With r2SCAN meta-GGA, we obtain for NaCuPO4 (No. 19) an upper limit of the phonon spectrum of 1135 cm-1, a highest long-wavelength LO phonon frequency ω_LO of 1135 cm-1, an average phonon frequency of 431 cm-1, a Debye temperature from the mean phonon frequency of 827 K, a largest gap in the phonon spectrum of 294 cm-1 and a vibrational energy at 0 K of 80.2 meV atom⁻¹.

Calculations on Ba3Ca3As4P2 (No. 189) with r2SCAN+rVV10 yield an upper limit of the phonon spectrum of 304 cm-1, an average phonon frequency of 140 cm-1, a Debye temperature from the mean phonon frequency of 269 K, a largest gap in the phonon spectrum of 30 cm-1, a vibrational energy at 0 K of 26.1 meV atom⁻¹ and an isochoric specific heat capacity (298 K) of 0.320 J/g·K.

Calculations on GeTe2F12 (No. 58) with r2SCAN+rVV10 yield an upper limit of the phonon spectrum of 703 cm-1, a highest long-wavelength LO phonon frequency ω_LO of 701 cm-1, an average phonon frequency of 298 cm-1, a Debye temperature from the mean phonon frequency of 572 K, a largest gap in the phonon spectrum of 56 cm-1 and a vibrational energy at 0 K of 55.5 meV atom⁻¹.

Calculations on BaSb2S4 (P21/c) with r2SCAN+rVV10 yield an upper limit of the phonon spectrum of 356 cm-1, a highest long-wavelength LO phonon frequency ω_LO of 350 cm-1, an average phonon frequency of 162 cm-1, a Debye temperature from the mean phonon frequency of 312 K, a largest gap in the phonon spectrum of 8 cm-1 and a vibrational energy at 0 K of 30.2 meV atom⁻¹.